Calculated properties

Task: estimate the DFT (r2SCAN) result for RhLiNa₂O₄ (P2/m).
Answer: magnetic moment 0.00 μB/atom

Q: What does r²SCAN+rVV10 give for PuPdKSe₃ (Cmcm)?
A: The magnetic moment is 0.00 μB/atom.

Task: estimate the r²SCAN+U+rVV10 result for InMnCsBr₄ (P2₁/m).
Answer: magnetic moment 0.00 μB/atom

Task: estimate the r²SCAN+rVV10 result for CuCeLi₂Cl₈ (P-1).
Answer: magnetic moment 0.00 μB/atom

Q: What does DFT (r2SCAN) give for Li4CeNp3S8 (R-3m)?
A: The magnetic moment is 0.69 μB/atom.

Task: estimate the DFT (r2SCAN) result for AgGeTeO6 (C2/c).
Answer: magnetic moment 0.00 μB/atom

Q: What does DFT (r2SCAN) give for Li4Ce3AgSe8 (R-3m)?
A: The magnetic moment is 0.07 μB/atom.

Task: estimate the r²SCAN+rVV10 result for K4MnSc3Te8 (R-3m).
Answer: magnetic moment 0.25 μB/atom

Q: What does r²SCAN+U give for W₂CrNaO₈ (P2/c)?
A: The magnetic moment is 0.00 μB/atom.

Q: What does DFT (r2SCAN) give for FeTi₂Ge₂ (C2/m)?
A: The magnetic moment is 0.00 μB/atom.

Q: What does DFT (r2SCAN) give for ZrPuCa₂N₄ (P2/m)?
A: The magnetic moment is 0.00 μB/atom.

Task: estimate the r²SCAN+U result for Co₂Lu₂O₇ (I4₁/a).
Answer: magnetic moment 0.00 μB/atom

Task: estimate the r²SCAN+rVV10 result for La₆CN₂ (C2/m).
Answer: magnetic moment 0.10 μB/atom

Task: estimate the DFT (r2SCAN) result for CuRhNi₁₄ (Amm2).
Answer: magnetic moment 0.68 μB/atom

Task: estimate the r²SCAN+U result for RhNi₃Rb₂F₁₂ (R-3m).
Answer: magnetic moment 0.28 μB/atom

Task: estimate the DFT (r2SCAN) result for Au₄ZrMg₅ (P4/mmm).
Answer: magnetic moment 0.00 μB/atom